With PBEsol, we obtain for Si: the Si(001) surface with 3 Ge and 1 Si added, structure 3352ac an energy from the start of -1.41 eV.

With PBEsol, we obtain for In2O3: In2O3 with 1 F and 2 H added, structure a66fb0 an energy from the start of -0.27 eV.

With PBEsol, we obtain for Ge: the Ge(001) surface with 1 Cl, 1 Ge, 1 S and 2 H added, structure c5af27 an energy from the start of -2.44 eV.

Calculations on Al2O3: α-Al2O3 with 1 C and 1 H added, and 1 Al and 2 O removed, in charge state +2, structure 6e2123 with r²SCAN yield an energy from the start of -1.63 eV.

With PBEsol, we obtain for SiO2: α-quartz with 1 C, 2 O and 1 H added, and 1 Si removed, in charge state +1, structure 43ee50 an energy from the start of -1.16 eV.

With PBEsol, we obtain for HfO2: polar orthorhombic HfO2 with 2 La and 2 H added, and 2 Hf and 1 O removed, in charge state −2, structure 57f589 an energy from the start of 0.15 eV.

Calculations on GaN: GaN with 1 F, 1 Mg and 2 H added, and 1 Ga and 1 N removed, in charge state +1, structure 4b3dda with r²SCAN yield an energy from the start of -2.16 eV.

Calculations on SiC: 4H-SiC with 3 C and 1 H added, and 1 Si removed, in charge state +1, structure d67474 with PBEsol yield an energy from the start of -9.03 eV.

Calculations on BN: monolayer hexagonal BN with 2 C and 1 Si added, and 1 B and 1 N removed, structure 4ff41e with PBEsol yield an energy from the start of -2.00 eV.

Calculations on InP: InP with 1 Mg, 1 P and 1 Zn added, and 2 In removed, in charge state −1, structure 530a22 with PBEsol yield an energy from the start of -0.43 eV.